First-principles data

1. Sr2CuAsO6 (space group Fm-3m): SevenNet-0 (machine-learned potential) lowest optical-branch frequency at the BZ center (negative for an imaginary mode) -79.78 cm^-1
2. MgZnSe2 (space group Pmn2_1): WC (remark: without LO-TO splitting) ω_max(Γ) 301 cm^-1
3. Nb2TaMoP4 (space group P-6m2): GGA-PBE theoretical density 7.806 g/cm3, mean nearest-neighbour (NN) spacing 2.513 Å, lattice constant a 3.302 Å, lattice parameter c 26.43 Å, mean distance d_avg of the 6 nearest atoms from the Nb site 2.538 Å
4. LiCuGa2S4 (space group C2): GGA-PBEsol (remark: doubtful) unit-cell edge length b 10.44 Å
5. Zn2Hg2Se3Te (space group Pm): r2SCAN meta-GGA calculated band gap 0.00 eV
6. GST225 (space group Cm), (001) biaxial strain, ε = -3%: GGA-PBEsol strain energy Es 19.46 meV per atom, ⟨σ∥⟩ (tension positive) -3.654 GPa
7. Ga3P2As (space group P3m1), at 2 gigapascals: GGA-PBEsol volume per atom 20.4 A^3/atom
8. PbHg3Se2Te2 (space group R3m): PET-MAD-S 1.6 (machine-learned potential) volume per atom 27.6 A^3/atom